[DFT-r2SCAN] ordered Mg0.5Cd0.25Hg0.25Te in P3m1, trigonal, (11-20)-oriented surface, d_slab = 4.6 Å: electron affinity (EA) = 3.2 eV
[DFT-PBEsol] SrYCuS3 in P21/m, (010) surface, 5.8 Å film: electron affinity (EA) = 3.4 eV